Simulation summary

DFT (r2SCAN) predicts that the (010) surface of V2Ti2O7 [C2/m] (12.8 Å film) has a WF of 4.72 eV.
DFT (r2SCAN) gives MgLa3Zn4 [#166] a cell volume per atom of 24.6 Å^3/atom.
DFT (r2SCAN) gives Hf2GaC [#160] a D(E) averaged from about 0.4 eV below to about 0.4 eV above E_F of 0.290 states/eV per atom.
rVV10 predicts that a two-dimensional crystal of YSiTe3 [#162] (3-layer) has a valence band maximum below the vacuum level of 5.64 eV.
DFT (r2SCAN) predicts that a substitutional nickel impurity at the palladium site (Ni(Pd)) (site 3 of 3) in Co11Pd3 [#156] (11.1% Ni-doped) (remark: doubtful: differences from other cells or methods may come from unequal k-meshes, smearings or other settings) has a total spin magnetic moment of the cell of 62.48 μ_B.
DFT (PBEsol) gives ordered MgSi0.75Ge0.25P0.5As1.5 [#1] a hole conductivity effective mass (directional harmonic mean) of 0.241 m₀ and a mixing energy relative to Mg2Si2PAs3 and Mg2Ge2PAs3 in the C2 structure of 0.322 meV per atom.
DFT (r2SCAN) gives BaTiBi3(10-10) surface [#194] (slab thickness = 6.5 Å) a calculated band gap E_g of 0.00 eV.
DFT (LDA) predicts that a two-dimensional crystal of GaSF [#160] (2-layer) has a calculated direct band gap of 0.145 eV.
DFT (PBEsol) gives ScPd2In7 [#139] a D(E) averaged from about 0.4 eV below to about 0.4 eV above E_F of 0.348 states/eV per atom.
DFT (LDA) gives a substitutional lithium impurity at the gold site (Li(Au)) (next to 2 Au and 10 Ni) in Ni13Au3 [#38] (1 in every 6 substituted) (remark: doubtful: the average over energy may be far from the value at the Fermi level itself, and can even change the other way) an electron spin polarization in an energy window around E_F of -58.00 %.
PBE0-1/3 predicts that a neutral vacancy on the potassium sublattice (V(K)) (site 2 of 2) in K2NaInBr4 [#10] (supercell of 32 atoms) has a total spin magnetic moment of the cell of 1 μ_B and a maximum spin magnetic moment on a single atom of 0.102 μ_B.
SevenNet-l3i5 (machine-learned potential) predicts that Y6Ga2O [Fm-3m] has a cell volume per atom of 23.4 Å^3/atom.
hybrid DFT (HSE06) gives B substituting for P (site 4 of 4) in β-ZnP2 [P21/c] (1 in 16) (remark: doubtful: it includes the strain energy of another functional's geometry) a ΔE_sub of 2.89 eV.
hybrid DFT (HSE06) predicts that MgCd2Zn2O5 [I-4m2] has a calculated widest gap in the density of states around E_F of 1.949 eV and a calculated HOMO-LUMO gap of 1.949 eV.
hybrid DFT (HSE06) predicts that NbVCo2 [#123] has a magnetic moment of 0.84 μ_B/atom.
DD-RSH-CAM gives a neutral vacancy on the sulfur sublattice (V(S)) (site 2 of 2) in Mg3S2Se [#9] (supercell of 48 atoms) a calculated widest gap in the density of states around E_F of 3.610 eV and a calculated HOMO-LUMO gap of 3.610 eV.